First-principles data

vdW-DF3-opt2 run on Ge3As2Se6 [R-3m] finished: net magnetic moment μ = 0.0 μB/atom
r2SCAN meta-GGA run on B2 CoGa finished: compression modulus = 186 GPa